Simulation summary

compound & space group & functional & ΔE to next VB (same spin) [eV] \\
\hline
KNa2NpO4 & Fmmm & r²SCAN & 0.13 \\
Rb2RhF6 & P-3m1 & r²SCAN & 0.00 \\
Tl2TaCl6 & C2/m & r2SCAN+rVV10 & 2.82 \\
tetragonal rubidium plutonium telluride RbPuTe4 & P4/nbm & r2SCAN+rVV10 & 0.00 \\